Simulation summary

According to r2SCAN, Cd at the Si position in β-Si3N4 (net magnetization 1 μB (q = -1), 0 μB (q = -2)) has a configuration-coordinate difference ΔQ between the q = -1 and q = -2 equilibrium geometries of 1.12 amu^½ Å and a largest atom displacement on changing charge state, -1/-2 of 0.07 angstrom. According to r2SCAN, N at the O position in zincite (ZnO) (net magnetization 2 μB (q = +3), 1 μB (q = +2)) (remark: one charge is never the lowest (negative U); one charge would lose its carrier to a band) has a configuration-coordinate difference ΔQ between the q = +3 and q = +2 equilibrium geometries of 3.48 amu^½ Å and a largest atom displacement on changing charge state, +3/+2 of 0.19 angstrom. At the DD-r2SCAN level, the complex formed by a Zn substitutional and a H interstitial defect in diamond cubic Si (net magnetization 1 μB (q = 0), 0 μB (q = -1)) shows a configuration-coordinate difference ΔQ between the q = 0 and q = -1 equilibrium geometries of 1.20 amu^½ Å and a largest atom displacement on changing charge state, 0/-1 of 0.07 angstrom. At the DD-r2SCAN level, a N interstitial defect in monoclinic HfO2 [P21/c, monoclinic] (net magnetization 1 μB (q = +2), 0 μB (q = +1)) shows a configuration-coordinate difference ΔQ between the q = +2 and q = +1 equilibrium geometries of 3.56 amu^½ Å and a largest atom displacement on changing charge state, +2/+1 of 0.43 angstrom.